DFT results

Within r2SCAN+rVV10, amorphous Hf0.54Si0.46O0.8N0.8 (remark: a learned potential made the glass) is found to have a harmonic phonon specific heat at 100 K of 0.125 J/g·K, a harmonic phonon specific heat at 150 K of 0.189 J/g·K, a harmonic phonon specific heat at 200 K of 0.243 J/g·K, a harmonic phonon specific heat at 250 K of 0.288 J/g·K, a harmonic phonon specific heat at 300 K of 0.324 J/g·K and a harmonic phonon specific heat at 400 K of 0.375 J/g·K. amorphous Sb19Te40.5Se40.5 (at.%) was studied in r2SCAN+D3 (remark: a learned potential made the glass), where its ΔE_form equals -0.014 eV/atom.